Calculated properties

Task: estimate the DFT-r2SCAN result for a (100) slab of tetragonal Zn5S4Te [#119] (thickness t = 7.8 Å).
Answer: E_surf 0.4 J/m2

Q: What does PET-OMAD-S (machine-learned potential) give for a (100) slab of orthorhombic GaAlN2 [#29] (thickness t = 11.0 Å)?
A: The E_surf is 2.0 J/m2.

Task: estimate the DFT (LDA) result for a (0001) slab of α-Ti2O3 (thickness t = 7.0 Å) (remark: doubtful: it includes the strain energy of another functional's geometry).
Answer: E_surf 2.0 J/m2

Task: estimate the DFT (LDA) result for a (110) slab of tetragonal MoGeSi [#107] (thickness t = 11.6 Å) (remark: doubtful: it includes the strain energy of another functional's geometry).
Answer: E_surf 2.3 J/m2

Q: What does DFT (LDA) give for the (110) surface of MnRhP4 [P2/m] (4.8 Å film) (remark: doubtful)?
A: The E_surf is 1.0 J/m2.

Q: What does PET-OMat-S (machine-learned potential) give for a (010) slab of monoclinic Al6P4SbAs [#8] (thickness t = 6.0 Å)?
A: The E_surf is 0.9 J/m2.

Q: What does DFT-PBE give for the (010) surface of CoPtAl2 [Pmc21] (15.5 Å film) (remark: doubtful: it includes the strain energy of another functional's geometry)?
A: The E_surf is 1.9 J/m2.

Q: What does DFT-PBE give for a (100) slab of tetragonal Al4GaP5 [#119] (thickness t = 5.8 Å)?
A: The E_surf is 0.9 J/m2.

Task: estimate the PET-OMAD-S (machine-learned potential) result for a (10-10) slab of Zr2CAl MAX phase [#194] (thickness t = 14.2 Å).
Answer: E_surf 2.2 J/m2

Q: What does DFT-PBEsol give for the (001) surface of CdSe2O5 [C2/c] (10.4 Å film)?
A: The E_surf is 0.2 J/m2.

Q: What does DFT (LDA) give for a (11-20) slab of rhombohedral BiNaTe2 [#160] (thickness t = 7.9 Å) (remark: doubtful: it includes the strain energy of another functional's geometry)?
A: The E_surf is 0.2 J/m2.

Task: estimate the PET-OMAD-S (machine-learned potential) result for a (010) slab of orthorhombic WNb [#67] (thickness t = 4.5 Å).
Answer: E_surf 2.8 J/m2